* amorphous SiLaO$_x$N$_y$ (Si:La = 63:37, O:N = 78:22): r2SCAN+rVV10 (remark: a learned potential made the glass) harmonic specific heat at 500 K 0.577 J/(g K), harmonic specific heat at 600 K 0.607 J/(g K)
* amorphous SiZrCaAlO$_x$N$_y$ (Si:Zr:Ca:Al = 64:17:10:9, O:N = 72:28): r2SCAN+rVV10 (remark: a learned potential made the glass) harmonic specific heat at 500 K 0.818 J/(g K), harmonic specific heat at 600 K 0.865 J/(g K)
* amorphous SiCaYO$_x$N$_y$ (Si:Ca:Y = 72:17:11, O:N = 67:33): r2SCAN+rVV10 (remark: a learned potential made the glass) harmonic specific heat at 100 K 0.231 J/(g K), harmonic specific heat at 150 K 0.368 J/(g K), harmonic specific heat at 200 K 0.483 J/(g K), harmonic specific heat at 250 K 0.578 J/(g K), harmonic specific heat at 300 K 0.655 J/(g K), harmonic specific heat at 400 K 0.770 J/(g K)
* amorphous silicon titanium oxide (Ti/(Si+Ti) = 0.08): r2SCAN+rVV10 (remark: a learned potential made the glass) harmonic specific heat at 100 K 0.258 J/(g K), harmonic specific heat at 150 K 0.406 J/(g K), harmonic specific heat at 200 K 0.530 J/(g K), harmonic specific heat at 250 K 0.635 J/(g K), harmonic specific heat at 300 K 0.724 J/(g K), harmonic specific heat at 400 K 0.860 J/(g K)
* amorphous Hf84Mg16 oxynitride with 49% N: r2SCAN+rVV10 (remark: a learned potential made the glass) harmonic specific heat at 500 K 0.313 J/(g K), harmonic specific heat at 600 K 0.324 J/(g K)
* amorphous AlSiHfZrO$_x$N$_y$ (Al:Si:Hf:Zr = 39:31:21:9, O:N = 56:44): r2SCAN+rVV10 (remark: a learned potential made the glass) harmonic specific heat at 500 K 0.589 J/(g K), harmonic specific heat at 600 K 0.620 J/(g K)
* amorphous As$_{0.26}$Sb$_{0.4}$Se$_{0.34}$: r2SCAN+rVV10 (remark: a learned potential made the glass) harmonic specific heat at 500 K 0.259 J/(g K), harmonic specific heat at 600 K 0.260 J/(g K)
* amorphous Si12Se88: r2SCAN+rVV10 (remark: a learned potential made the glass) harmonic specific heat at 500 K 0.333 J/(g K), harmonic specific heat at 600 K 0.336 J/(g K)
* amorphous Ge$_{0.24}$Se$_{0.76}$: r2SCAN+rVV10 (remark: a learned potential made the glass) harmonic specific heat at 100 K 0.217 J/(g K), harmonic specific heat at 150 K 0.261 J/(g K), harmonic specific heat at 200 K 0.284 J/(g K), harmonic specific heat at 250 K 0.296 J/(g K), harmonic specific heat at 300 K 0.304 J/(g K), harmonic specific heat at 400 K 0.311 J/(g K)
* Fe$_{0.86}$P$_{0.14}$ glass: r²SCAN (remark: a learned potential made the glass; some cells are partly ordered) harmonic specific heat at 100 K 0.250 J/(g K), harmonic specific heat at 150 K 0.341 J/(g K), harmonic specific heat at 200 K 0.389 J/(g K), harmonic specific heat at 250 K 0.417 J/(g K), harmonic specific heat at 300 K 0.433 J/(g K), harmonic specific heat at 400 K 0.451 J/(g K)
* amorphous Bi59Nb41 oxide: r2SCAN+rVV10 (remark: a learned potential made the glass) harmonic specific heat at 500 K 0.344 J/(g K), harmonic specific heat at 600 K 0.354 J/(g K)
* amorphous Sn$_{0.6}$Ga$_{0.21}$Al$_{0.19}$O$_{1.8}$: r2SCAN+rVV10 (remark: a learned potential made the glass) harmonic specific heat at 500 K 0.512 J/(g K), harmonic specific heat at 600 K 0.532 J/(g K)